Simulation summary

Calculations on a neutral In interstitial in InGa3Al4N8 (P1) (32-atom cell) with DFT-HSE06 (remark: doubtful: a hybrid seldom loses a moment, so this one has probably kept a false state from its start) yield a computed largest spacing between adjacent energy levels near the Fermi level of 1.420 eV, a computed energy separation between the highest filled and lowest empty states of 0.000 eV, a net spin magnetic moment per cell of 0.000 μB and a maximum local spin moment of 0.000 μB. With DFT-PBEsol, we obtain for hexagonal PbCdSe₂ (P6₃mc, hexagonal) a computed largest spacing between adjacent energy levels near the Fermi level of 0.960 eV and a computed energy separation between the highest filled and lowest empty states of 0.960 eV. Calculations on neutral V_Sn (next to 3 S and 3 Se) in a sheet of Sn₂PtS₄Se₂ (27-atom host supercell) with DFT-HSE06 yield a computed largest spacing between adjacent energy levels near the Fermi level of 1.306 eV and a computed energy separation between the highest filled and lowest empty states of 1.306 eV. Measurements on undoped AgAlO2 (β, cristobalite type) find a band gap of 2.95 eV. Calculations on Pd_Al in 2H delafossite silver aluminate (site fraction 1/8) with DFT-r2SCAN yield a computed largest spacing between adjacent energy levels near the Fermi level of 0.768 eV and a computed energy separation between the highest filled and lowest empty states of 0.000 eV.